Calculated properties

Task: estimate the LAK on r2SCAN geometries result for an O atom (bonded to 2 In, 1 Ga and 1 Zn; 3.04 Å from the defect) at an O vacancy (charge +2; the missing O was bonded to 2 In, 1 Ga and 1 Zn; nearest metals Ga at 2.0 Å, Zn at 2.0 Å, In at 2.2 Å, In at 2.7 Å and In at 2.8 Å) in low-density amorphous InGaZnO<sub>4</sub> (5.53 g/cm³) (remark: such values missed their lab check; a learned potential made the glass).
Answer: quadrupole coupling C_Q of ¹⁷O -2.53 MHz